First-principles data

Q: What does LDA on rescaled PBEsol geometries give for the (855) facet of W (wolfram) (space group No. 229) (non-reconstructed, misoriented from the (211) plane) (remark: not checked against measurements)?
A: The WF is 4.5 eV.
In experiments on W (bcc, Im-3m), the work function is 4.55 eV.